Task: estimate the EV93 result for MnPt₉Sc₂ in P4/mmm.
Answer: density of electronic states g(E) within roughly 0.4 eV on either side of the Fermi level 0.695 states/eV per atom, spin polarisation in the vicinity of the Fermi level 14.36 % and maximum atom-resolved spin moment 3.826 μB

Task: estimate the DFT (PBEsol) result for SeTe₄Zn₅ (100) in I4̄m2 (8.5 Å thick layer).
Answer: ionization potential 5.20 eV

Q: What does optB88-vdW give for Mg4PdAg2 in R-3m?
A: The density of electronic states g(E) within roughly 0.4 eV on either side of the Fermi level is 0.315 states/eV per atom.

Task: estimate the DFT (PBEsol) result for Ag₅Au₆Cu in Immm.
Answer: atomic volume 16.4 Å3/atom